PBEsol predicts that a random distribution of rhodium vacancies in RhSi (rhodium silicide) (Pnma) (6.0 per 100 lattice sites, or 12% of the Rh sites) has a typical Rh–Rh nearest-neighbor distance of 2.85 Å, a typical separation of Rh from its nearest Si neighbour of 2.39 Å and a typical Si–Si nearest-neighbor distance of 2.63 Å.